Simulation summary

Compound & Space group & Case & Functional & Remark & Result & observed \\
\hline
tin in Al$_{28}$Ga$_{19}$In$_1$N$_{48}$ & - & - & HSE (32% exact exchange) & - & formation energy relative to the unstrained binary compounds 22 meV per cation & - \\
CHf$_2$S$_2$ & R3m & without spin polarization & r2SCAN+rVV10 & - & volume 18.2 Å³ per atom & - \\
AgMg (B$_2$) structure at a richness in magnesium of 0.1 & - & - & PBE surface energies in the Wulff construction & - & percentage of dominant facets 77.9 % & - \\
CO$_2$W$_2$ & P$\bar{6}$m2 & (0001) facet & DFT (r2SCAN) & - & surface energy γ 10.26 J/m2 & - \\
ClNTh & P4/nmm & - & r2SCAN+rVV10 & - & magnetization M 0.00 μ_B/atom & - \\
Tl2AlSe2Br & I-4m2 & (110) surface & r2SCAN+rVV10 & - & IE (semilocal DFT) 5.30 eV; electron affinity (semilocal DFT) 3.91 eV & - \\
fluoborite (BF$_3$Mg$_3$O$_3$) & - & - & r2SCAN+U, scaled to measurement & - & photoluminescence (PL) emission energy of divalent manganese from r2SCAN with a Hubbard U correction 1.87 eV & - \\
copper phosphide CuP$_3$ & I$\bar{4}$2d & - & hybrid DFT (HSE06) & - & calculated E$_{gap}$ 1.05 eV & - \\
Ru: the Ru(0001) surface with 2 C and 2 O added, structure d13577 & - & - & DFT (r2SCAN) & - & energy change from the start -0.63 eV & - \\
HfO2: polar orthorhombic HfO2 with 1 N, 1 Zr and 3 H added, and 1 Hf and 1 O removed, in charge state +2, structure 5f618f & - & - & DFT (r2SCAN) & - & energy change from the start -0.28 eV & - \\
intermetallic Y$_5$Th$_3$Rh$_8$ & Pm$\bar{3}$m & - & r2SCAN+rVV10 & - & density ρ 9.80 g/cm3; signed distance to the hull of all other phases (positive above) 86 meV atom⁻¹; cohesive energy E$_c$ 6.29 eV atom⁻¹; density of states at the Fermi level 0.54 per eV per atom & - \\
Mg$_3$O$_6$Te & R$\bar{3}$ & - & DFT (r2SCAN) & - & density ρ 4.47 g/cm3; signed distance to the hull of all other phases (positive above) -49 meV atom⁻¹; cohesive energy E$_c$ 4.78 eV atom⁻¹ & density = 4.45 g/cm³ (single crystal, X-ray density, X-ray diffraction) \\
Cu2(fumarate)(fumarate)(difluoropyrazine) & - & - & r2SCAN-D4 & - & binding energy E$_b$ of adsorbed CF$_4$ 24.2 kJ/mol; binding energy E$_b$ of adsorbed NF$_3$ 21.0 kJ/mol; density ρ 1.03 g/cm3; largest free sphere diameter 5.2 angstrom & - \\
4H-SiC:Ga,Ge ([Ga] = 10^18 cm⁻³, [Ge] = 10^19 cm⁻³, growth temperature 1500 °C, anion share 1) & - & - & our DFT code (r2SCAN) & - & log10 p (cm^-3) 17.28; E$_A$ − E$_V$ 0.183 eV; supersaturation of the dopant -0.494 eV & - \\
thorium phosphide Th$_3$P$_4$ & I$\bar{4}$3d & (411) facet & DFT (r2SCAN) & may be polar & surface energy γ 1.34 J/m2 & - \\
10-µm 4H-SiC drift region doped at 1×10^16 cm^-3 & - & - & DFT-PBEsol & - & formation energy relative to the binaries 0.0 meV atom⁻¹ & - \\
H$_2$N$_2$Th & P$\bar{3}$m1 & - & r2SCAN+rVV10 & - & magnetization M 0.00 μ_B/atom & - \\
intermetallic Fe$_2$CoNi & P4/mmm & - & DFT-PBE & - & density ρ 8.24 g/cm3; signed distance to the hull of all other phases (positive above) 82 meV atom⁻¹; cohesive energy E$_c$ 4.89 eV atom⁻¹; density of states at the Fermi level 1.30 per eV per atom & - \\
cesium rubidium yttrium fluoride Cs$_2$RbYF$_6$ & Fm$\bar{3}$m & - & DFT (r2SCAN) & - & enthalpy of formation -3.57 eV atom⁻¹ & - \\
Ge with 35% Si, doped with 10^20.12 cm⁻³ Ga and 10^20 cm⁻³ Sn, grown at 750 °C & - & - & our DFT code (r2SCAN) & - & log10 p (cm^-3) 20.12; supersaturation of the dopant -0.140 eV & - \\
4 nm layer of Ga$_{22}$In$_{14}$N$_{36}$:Hg & - & - & drift-diffusion with HSE06 capture coefficients and radiative matrix elements & - & log10 of the internal quantum efficiency (IQE) at 10 A/cm² 1.88 % & - \\
GaAs doped to 10^20 cm⁻³ with beryllium, grown at 750 °C in 10^−1 bar of hydrogen with the anion chemical potential a fraction 0.6 of the way from the anion-poor to the anion-rich limit, and subsequently annealed at 400 °C & - & - & VASP (PBEsol) & - & log10 p (cm^-3) 20.00; E$_A$ − E$_V$ 0.0202 eV; supersaturation of the dopant -0.414 eV & - \\
intermetallic Na$_3$PtAu$_{11}$Pb$_3$ & P3m1 & (01$\bar{1}$1) facet & DFT (r2SCAN) & - & surface energy γ 0.62 J/m2 & - \\
thorium tin chloride ThSnCl$_6$ & P$\bar{6}$ & - & an optimally tuned hybrid (PBE-based, with a spin-orbit correction) & - & calculated energy difference ΔE$_g$ between the smallest direct and fundamental band gaps using the optimally tuned (OT) hybrid 0.34 eV & - \\